DFT results

With DFT-r2SCAN, we obtain for Ti3O3N2 (Cm) an elastic constant (C44) of 120 GPa, an elastic constant (C55) of 84.1 GPa, an elastic constant (C66) of 55.4 GPa, an elastic constant (C15) of 7.8 GPa, an elastic constant (C25) of -3.1 GPa and an elastic constant (C35) of -3.4 GPa. With r2SCAN+U+rVV10 shifted to the HSE06 gap, we obtain for Cl7Cs3W (P4/mbm) a theoretical onset above band gap of 1.35 eV, an onset of direct absorption at 10 per μm of 3.93 eV, a direct absorption at 589 nm of 0.045 per μm and an efficiency of an ideal solar cell 0.5 μm thick by direct absorption of 4.1 %. Calculations on Ca3Rh4Ge4 (Immm) with DFT-r2SCAN yield a volume of 19 Å³/atom. With GW (G₀W₀@r2SCAN), we obtain for artroeite (AlF3H2O2Pb) a theoretical least direct gap of 7.77 eV, a quasiparticle weight at valence top of 0.81, a quasiparticle weight at conduction bottom of 0.86, a theoretical band gap with spin-orbit coupling of 7.10 eV and a theoretical least direct gap with spin-orbit coupling of 7.31 eV. Calculations on Ge2IrRuSr (I-4m2) with DFT-r2SCAN yield a states at Fermi level with spin-orbit coupling of 0.44 per eV per atom. With DFT-r2SCAN, we obtain for NbPd15Sn4 (P4/mmm) a states at Fermi level with spin-orbit coupling of 0.16 per eV per atom. With DFT-r2SCAN, we obtain for PdRhZr4 (P4/mmm) a states at the Fermi level per eV per atom of its element (Zr 4d) of 0.69, a states at the Fermi level per eV per atom of its element (Rh 4d) of 0.68 and a states at the Fermi level per eV per atom of its element (Pd 4d) of 0.27. With r2SCAN+rVV10, we obtain for GeKSe4Sm (P21) an elastic constant (C11) of 65.8 GPa, an elastic constant (C12) of 15.0 GPa, an elastic constant (C13) of 12.0 GPa, an elastic constant (C22) of 61.9 GPa, an elastic constant (C23) of 10.4 GPa and an elastic constant (C33) of 37.1 GPa.